DFT results

Sc2Zr8O19 (space group P-4m2) by HSE06 → computed least direct gap 4.21 eV